First-principles data

Al2O3 film on the As-terminated In0.5Ga0.5As(001) substrate, O atom (bonded to 4 Al at 1.85 to 1.93 Å; 5.6 Å into the amorphous Al2O3 from the interface) in a stack by r²SCAN ΔSCF on HSE06 geometries (remark: atoms' shifts narrowly missed their lab check; one small model of the interface; the alloy is an ordered stand-in) -> ΔE_B(O 1s) referenced to the average line position inside the a-Al2O3 layer -0.41 eV
Ru (0001), bare, triethylaluminium adsorbed on a full inhibitor layer of aniline (bound by aniline → C6H6N* + ½ H2; 1.9 per nm²), less one molecule per cell,, 1.57 nm² periodic slab model by r²SCAN+rVV10 (remark: not checked against measurements) -> molecular adsorption energy, E(surface + molecule) − E(surface) − E(molecule) -2.70 eV
low-density amorphous structure of InGaZnO4 at 4.75 grams per cubic centimetre, In atom (bonded to 5 O; 2.91 Å from the defect) at interstitial H (charge -1; as H on metal; nearest metals Ga at 1.6 Å, In at 2.9 Å, Zn at 2.9 Å, In at 3.1 Å and Zn at 3.1 Å) by r2SCAN (remark: such values missed their lab check, which had only other elements; a learned potential made the glass; the structure isn't a minimum in HSE06; usually not the lowest form at this charge; includes a lasting rearrangement of the glass) -> ¹¹⁵In C_Q 281 MHz, electric-field-gradient (EFG) asymmetry η 0.73
CH3C(N)NCH(CH)CH2* fragmentation step giving CH3C(N)N* + CH2CHCH* on a CoAl(110) slab with an Al/Co mixed termination by rev-vdW-DF2 (remark: not checked against measurements) -> reaction energy with each species adsorbed separately -0.43 eV
V_O defect in amorphous In-Ga-Zn oxide, In/Ga/Zn = 2/1/2, number of atoms: 161, sample index: 3, Fermi level: CBM, reference: ½O2 by HSE06 (remark: a learned potential made the glass; not checked against measurements) -> E_f at the most stable site (q = +2) 1.96 eV, E_f at the most stable site (q = 0) 2.33 eV
gas-phase protolysis Pt(MeCp)(CH3)3 + HN(CH3)2 → Pt(N(CH3)2)(MeCp)(CH3)2 + CH4 by ωB97X-D3(BJ) -> d(Pt–N) of the new bond in the first product 2.03 Å, first-product Mayer bond order for the newly created Pt–N bond 0.78, Hirshfeld atomic charge of platinum in product 1 0.53 e, interatomic distance R(H-C) of the newly created bond in the second product 1.10 Å, Mayer bond order (MBO) of the newly formed H–C bond in the second product 1.00
α-cristobalite SiO2(101) with a single-silanol density of 4.9 nm⁻², reaction O-SiHMe2* + H → O-SiMe2* + H2 (hydrogen abstraction by a radical; following O-H* + SiH2Me2 → O-SiHMe2* + H2; the grafted Si is bonded to one O of the surface), computational cell spanning 1.63 nm^2 by r²SCAN+rVV10 (remark: not checked against measurements) -> E(separated products) − E(separated reactants) -0.53 eV, reaction energy ΔE_r before product desorption, referenced to the separated reactants -0.57 eV, energy of desorption of the volatile reaction product 0.04 eV
single gas-phase pair of neutral Cr and Ga atoms, lowest potential curve found, separated-atom asymptote set to zero by scalar-relativistic ωB97M-V (remark: not checked against measurements) -> interaction energy at a separation of 0.25 Å 7993.4 eV, interaction energy at a separation of 0.3 Å 5181.8 eV, interaction energy at a separation of 0.35 Å 3552.8 eV, interaction energy at a separation of 0.4 Å 2504.1 eV, interaction energy at a separation of 0.45 Å 1728.5 eV, interaction energy at a separation of 0.5 Å 1218.5 eV